compound & symmetry & case & functional & result \\
\hline
CsZr$_{10}$O$_4$N$_8$ & P2/m & - & r²SCAN & calculated band gap 0.00 eV \\
KPb$_2$BiSe$_2$S$_2$ & R$\bar{3}$m & - & r²SCAN & shear modulus 22 GPa; Young's modulus 57 GPa \\
IrPd2Al2Pb & P4/nmm & - & r²SCAN & shear modulus 37 GPa; Young's modulus 96 GPa \\
β-FeB$_4$O$_7$ & - & - & r2SCAN+U & shear modulus 121 GPa; Young's modulus 310 GPa \\
ZrTe2O8 & P2 & - & HSE06 & calculated band gap 4.36 eV \\
MnFe$_3$N$_4$ & P4mm & - & r²SCAN & magnetic moment 0.92 μB per atom \\
Ca8Ni15SiO24(O2)8 & Pm & - & r2SCAN+U & volume 12.8 Å³ per atom \\
KIn$_2$VN$_4$ & P3$_1$21 & (0001) facet & r²SCAN & surface energy 1.02 J/m² \\
Ta$_6$BCN & P312 & - & r²SCAN & magnetic moment 0.00 μB per atom \\
niobium-germanium & P4/mmm & - & r²SCAN & formation energy -0.25 eV per atom \\
Y$_3$AuO$_6$ & C2/m & - & a learned potential, on a structure that the potential relaxed and DFT didn't & volume by a learned potential, on a structure that it relaxed and DFT didn't 14.13 Å³ per atom; formation energy by a learned potential, on a structure that it relaxed and DFT didn't -3.068 eV per atom; energy above rivals by a learned potential, on a structure that it relaxed and DFT didn't 17 meV per atom \\
CsYTe$_2$ & P6$_3$/mmc & - & r2SCAN+rVV10 & density 5.11 g/cm³; energy above competing phases -89 meV/atom; cohesive energy 4.21 eV/atom \\